cubic rhodium monosilicide (space group P213), Rh_Si-V_Si pair / GGA-PBEsol (remark: the same calculation in r2SCAN missed its lab check on diffusion in compounds) / effective formation energy at 300 °C and exact stoichiometry 3.09 eV
T-phase (P4mm) BaTiO3 (001) layer between two grounded Pt (001) contacts, 9 cation planes thick, ending in TiO2, fcc Pt strained to fit the film, abrupt single-domain model, polarity named as it started, planes counted from the interface that the polarization points away from / r2SCAN+rVV10 (remark: not checked against measurements; the film lost most of its polarization as it relaxed) / mean Bader charge per cation in cation plane 7 2.30 e / mean Bader charge per cation in cation plane 8 1.56 e / mean Bader charge per cation in cation plane 9 2.15 e
the reaction CH3CHCHC* → CH2CHCHC* + H* on Al-terminated γ-TiAl(110) / r2SCAN+rVV10//rev-vdW-DF2 (remark: the same calculation in rev-vdW-DF2 missed its lab check; the slab's lower magnetic state isn't used) / activation energy from the adsorbed reactant 1.26 eV
HCOOH(a) → COOH(a) + H(a) on the Ir(111) facet / rev-vdW-DF2 (remark: not checked against measurements) / reaction energy at infinite separation of the adsorbed species -0.70 eV